{"formula": "a-InGaZnO (In:Ga:Zn = 4:2:3)", "case": "O atom (bonded to 2 In and 2 Ga at 1.87 to 2.47 Å), quenched structure 3, no defects", "xc": "LAK on r²SCAN geometries", "remark": "such values missed their lab check; a learned potential made the glass", "¹⁷O QCC (C_Q) [MHz]": -2.53}
{"formula": "amorphous InGaZnO4 cooled from the melt at 270 K/ps", "case": "O atom (of a hydroxyl; neighbours Ga at 1.93 Å (which has 4 O), Ga at 2.05 Å (5 O), In at 2.57 Å (5 O); H at 0.982 Å; 0.98 Å from the defect) at interstitial H (charge +1; as a hydroxyl; nearest metals Ga at 2.3 Å, Ga at 2.5 Å, In at 3.2 Å, Ga at 3.4 Å and In at 3.5 Å)", "xc": "LAK on r²SCAN geometries", "remark": "such values missed their lab check; a learned potential made the glass; includes a lasting rearrangement of the glass; the sign means little, as η is near 1", "¹⁷O QCC (C_Q) [MHz]": -5.56, "EFG asymmetry parameter η": 0.94}